- orthorhombic Cu2CdGeS4: HSE HSE06 hole complexity factor 1.2, smallest principal hole effective mass (HSE06) 0.52 m₀, largest eigenvalue of the HSE06 hole effective mass tensor 1.70 m₀, minimum vertical separation between the two highest valence bands near the VBM (HSE06) 0.06 eV, assured hole complexity factor calculated with the HSE06 hybrid functional 1.2, assured valence-band density of states effective mass at the HSE06 level 1.07 m₀
- monoclinic In2Ti2O7 (space group #12): DD-RSH-CAM with spin-orbit coupling calculated difference between the lowest direct and fundamental band gaps (E_dir − E_g) in DD-RSH-CAM 0.07 eV
- (30-31)-oriented hexagonal Zr4Al3 surface (space group #191): r²SCAN γ_surf 1.98 J/m2
- PtGe2 (space group Fm-3m): r²SCAN elastic shear modulus 12 GPa, E 34 GPa